strontium platinum germanide SrPt2Ge [P6_3/mmc], (11-20) slab, 10.8-Å-thick slab; HSE06; calculated bandgap energy 0.00 eV
La2Y2Ge2O(100) surface [I4/mmm], 6.8-Å-thick slab; r²SCAN+D3(BJ)-ATM; calculated bandgap energy 0.00 eV
vanadium tin selenide VSnSe4 [P2/m]; HSE06+D3(BJ); calculated bandgap energy 0.00 eV
RuOs3P2O10 [C2/m]; HSE06; calculated bandgap energy 0.00 eV
CaY2Ru, (110) film, about 10 Å thick (on the ordered crystal's own axes), with Ba for the outermost Ca; rev-vdW-DF2; calculated bandgap energy 0.00 eV
Mn-Pd-Ni-Ga compound MnPdNiGa [I-4m2]; PBEsol+DMFT; calculated bandgap energy 0.00 eV
Ti-Nb-Zn compound Ti4Nb4Zn [I4/mmm], (100) slab, 4.7-Å-thick slab; r²SCAN+rVV10; calculated bandgap energy 0.00 eV
Pd-Hg compound PdHg [P2_13], (001) slab, 7.8-Å-thick slab; v2-sregTM; calculated bandgap energy 0.00 eV
Rh-Cu-Al compound RhCuAl [Fmmm]; PBEsol; calculated bandgap energy 0.00 eV
pyrophyllite dehydroxylate (Al2Si4O11); TASK; calculated bandgap energy 7.11 eV
iron palladium selenide FePd2Se2 [Ibam]; HSE06; calculated bandgap energy 0.00 eV
Mg-Y-Ag-Au compound Mg2Y2AgAu3 [I4mm]; LDA; calculated bandgap energy 0.00 eV